* SiO2 (Fd-3m): DFT (LDA) ΔE$_{f}$ -3.1 eV/atom; vs measured: formation enthalpy = -216.1 kcal/mol, or -3.124 eV/atom (β-cristobalite, 298 K)